Cu7 V1 in No. 225 by vdW-DF2 → magnetic moment 0.4 μB/atom
Co1 Ge2 Ni1 Sc1 in No. 119 by SevenNet-0 (machine-learned potential) → volume 15 Å³/atom
Co4 Cu1 Se8 in No. 216, +1% (111) biaxial strain, out-of-plane dimension fixed by GGA-PBEsol → density of states within about 0.4 eV of the Fermi level 0.566 states/eV per atom, energy relative to the unstrained cell 1.588 meV/atom, mean in-plane stress, positive in tension 1.446 GPa
Ba1 Cu1 O6 Te1 in No. 162 by r²SCAN → density 5.097 g/cm³, mean distance to the nearest neighbour 2.010 Å, lattice constant a 5.285 Å, lattice constant c 11.44 Å